1. a free-standing (11-20) film of 3 cation layers cut from wurtzite (P63mc) GaN, bare: one-shot HSE06 on r2SCAN+rVV10 orbitals and geometries (remark: this method missed its lab check; the k-mesh can miss a band edge) ionisation energy from the bulk band edge (mean of both faces) 6.40 eV
2. gas-phase dissociative ionization e⁻ + ZnMe(SMe) → Zn(SMe) + CH3⁺ + 2 e⁻: CCSD(T)//ωB97X-D3(BJ) (remark: not checked against measurements) thermochemical threshold E_th(0 K) 13.00 eV
3. SiCl2I2 on the Mo/Si-terminated (110) surface of tetragonal MoSi2: r2SCAN+rVV10//rev-vdW-DF2 (remark: the same calculation in rev-vdW-DF2 missed its lab check on binding energies) harmonic Gibbs free energy of adsorption at 10 Pa and 200 °C -1.28 eV, harmonic Gibbs free energy of adsorption at 10 Pa and 300 °C -1.01 eV, harmonic Gibbs free energy of adsorption at 10 Pa and 400 °C -0.75 eV
4. gaseous TiCpH2⁺, triplet, rearranged, cation of: (cyclopentadienyl)dihydridotitanium: ωB97X-D3(BJ) closest Ti-C distance 2.267 Å, closest Ti-H distance 2.106 Å
5. splitting of CHNH2* into NH2* and CH* on the (010) face of NiSi terminated by nickel and silicon (b the shortest axis, c the longest): optB88-vdW//rev-vdW-DF2 (remark: not checked against measurements) reaction energy E_rxn, non-interacting separate adsorbates -0.54 eV
6. Si, selenium–oxygen complex (Se_Si–O_i), net spin 0 μB at charge +2 and 1 μB at charge +1: HISS (remark: such values missed their lab check) vertical optical emission energy, conduction band to defect, charge +2 before capture 0.52 eV, E_abs for electron photoemission to the conduction band from q = +1 (vertical) 0.82 eV, vertical photoluminescence energy for hole capture at charge +1 0.60 eV, Franck-Condon photoionization energy for hole release from charge +2 0.90 eV
7. short-circuited TiN(111)/Hf0.5Zr0.5O2(001)/TiN(111) capacitor with a polar Pca2_1 film and Ti-terminated electrodes, 8 cation planes thick, ordered alloy, rock-salt TiN strained to fit the film, abrupt single-domain model, polarization counted from cubic fluorite, with 1/6 O removed for each outermost cation at its top interface, polarized toward the top interface: LDA on r2SCAN+rVV10 geometries (remark: not checked against measurements; a band edge is near the Fermi level in r2SCAN+rVV10, so carriers may spill into the film) out-of-plane electric field in the film (negative when opposite to the polarization) -2.3 MV/cm
8. pair of neutral C and Tc atoms in vacuum, lowest electronic state found, positive if the Tc end is positive: scalar-relativistic r2SCAN electric dipole moment at an internuclear distance of 0.45 Å -0.72 D, electric dipole moment at an internuclear distance of 0.5 Å -1.12 D, electric dipole moment at an internuclear distance of 0.6 Å -1.57 D, electric dipole moment at an internuclear distance of 0.7 Å -1.46 D, electric dipole moment at an internuclear distance of 0.8 Å 1.15 D, electric dipole moment at an internuclear distance of 0.9 Å 1.84 D
9. gaseous Hf(NMe2)4(PH3): PBE0-D3(BJ) shortest Hf-N bond length (center to ligand) 2.043 Å, largest Hf-N separation between central Hf and a ligand N 2.055 Å, central-atom-to-ligand Hf-P distance 2.984 Å, intrinsic atomic orbital partial charge on the central hafnium 1.31 e, net Bader charge on the Hf center 2.45 e
10. thermal ALD of CoAl on Al/Co-terminated CoAl(110) from CoCp2, then Al(C2H5)3, doses: 10 Pa for 2 s then 100 Pa for 10 s, with 5 s purges: a mean-field microkinetic model on rev-vdW-DF2 (worse than guessing on published processes) (remark: this model missed its lab check; the model has no sink for the precursor's carbon, so any that stays limits growth; no growth of CoAl, with solid C favoured; that may be false, as this functional puts deposition too far uphill; not yet steady) net Al deposition per ALD cycle at 200 °C 0.0055 atoms/nm², net Co deposition per ALD cycle at 200 °C 0.00 atoms/nm²
11. bare C54-phase TiSi2(001), C atom (bonded to 3 H and Ga) of intact adsorbed GaMe3, coverage 0.64 per nm²: r2SCAN+rVV10 (remark: the thin slab distorts; the surface is metastable, as it has a lower form; at best metastable, as a reacted form is lower) length of the C–H bond 1.09 Å, length of the C–Ga bond 1.99 Å, vertical distance above the highest heavy atom of the adsorbate-free surface 3.2 Å
12. rock-salt ZrN (space group Fm-3m, no. 225), carbon substitutional on nitrogen (C_N): GGA-PBEsol (remark: not checked against measurements) principal value of the isotropic elastic dipole tensor, P (positive = expansive) 3.3 eV